DFT results

Compound & Space group & Theory & G_H [GPa] & Modulus of elasticity (Hill average) [GPa] & c11 [GPa] & c12 [GPa] & c44 [GPa] & Poisson's ratio from the Hill-averaged bulk and shear moduli \\
\hline
Au₂Si & No. 225 & PET-OMat-S (machine-learned potential) & 28.19 & 77.50 & 150.5 & 79.53 & 24.16 & 0.375 \\